DFT results

When the Pt_Si–S_Si center in elemental silicon (charge -1, spin 1/2, about Cs symmetry, nucleus: S with 2 Si at 2.20 Å and 1 Pt at 2.40 Å, part of the defect, 2.4 Å from the atom with the most spin) is calculated with PBEsol on HSE06 geometries (remark: this charge is never the stable one), the ³³S nuclear quadrupole coupling constant is 18.1 MHz and the Voronoi spin population of the atom is 0.020 electrons.